DFT results

- GaAs (space group F-43m), Sb on As's site at the As core of the 90° Shockley partial, Burgers vector 1/6⟨112⟩, line along ⟨110⟩, glide plane (111), core structure: glide set, with the double-period reconstruction, one defect per 16.0 Å of line: r2SCAN dNN(Sb), bulk, q = 0 2.59 Å, q_Löwdin(Sb), bulk, defect charge 0 0.22 e, relaxation volume Ω_rel in the bulk for charge state 0 11.3 Å^3